Computed values

## MgSiO3 (Pbca)
r2SCAN+U, scaled to measurement results
r²SCAN+U emission energy Eem of Mn²⁺: 1.85 eV

## Ca2AlTiSi2O9F (P1, No. 1)
r2SCAN+U, scaled to measurement results
r²SCAN+U emission energy Eem of Mn²⁺: 2.03 eV